First-principles data

Ru(0001)-(2×2) with 0.25 ML of O in hcp sites, C atom (in C2H5; bonded to 3 H and C) of reacted GaEt3 (split into C4H10Ga (on Ru) and C2H5 (on Ru)), coverage 0.99 per nm² by r2SCAN+rVV10 (remark: other products may be lower) → min. C-H bond distance 1.09 Å, length of the longest carbon–hydrogen bond 1.10 Å, bond length d(C-C) 1.52 Å, height h above the top non-H atom of the adsorbate-free slab 1.8 Å